Calculated properties

hexagonal close-packed lutetium, at a pressure of 4 GPa | DFT-PBEsol | density of electronic states g(E) within roughly 0.2 eV on either side of the Fermi level 1.566 states/eV per atom | intraband plasma frequency ωp (isotropic average) 4.733 eV | ħω_p,ab 4.028 eV | bare c-axis plasma frequency ωp,c 5.896 eV | directionally averaged resistivity–mean free path product 8.763 10⁻¹⁶ Ω m² | in-plane ρ0 × λ (⊥ c) 12.35 10⁻¹⁶ Ω m²
VNCl [Cmmm, No. 65] | PBEsol+U | density of electronic states g(E) within roughly 0.2 eV on either side of the Fermi level 0.072 states/eV per atom | spin polarization around the Fermi energy 95.80 % | maximum local spin moment 1.517 μ_B
fcc copper | MS2 | density of electronic states g(E) within roughly 0.2 eV on either side of the Fermi level 0.295 states/eV per atom | average band velocity magnitude at EF 10.98 10⁵ m/s
PtTl4 [Im-3m, No. 229], at a pressure of 4 GPa | LAK | density of electronic states g(E) within roughly 0.2 eV on either side of the Fermi level 0.646 states/eV per atom
Ti2VMoN2 [Imm2, No. 44], +2% uniaxial strain parallel to [010] | TPSS | density of electronic states g(E) within roughly 0.2 eV on either side of the Fermi level 0.693 states/eV per atom
Ti3Ru5 [Im-3m, No. 229], constrained to the Ti3Fe5 lattice | DFT-r2SCAN | density of electronic states g(E) within roughly 0.2 eV on either side of the Fermi level 0.646 states/eV per atom | spin polarization around the Fermi energy -20.60 % | maximum local spin moment 0.924 μ_B
ThP2 [P4/nmm, No. 129], constrained to the ThAs2 lattice | BLYP | density of electronic states g(E) within roughly 0.2 eV on either side of the Fermi level 0.409 states/eV per atom
ScTiCo4 [F-43m], on the lattice of ScZrCo4 | DFT-PBE (remark: doubtful) | density of electronic states g(E) within roughly 0.2 eV on either side of the Fermi level 1.254 states/eV per atom | spin polarization around the Fermi energy -41.70 % | maximum local spin moment 0.892 μ_B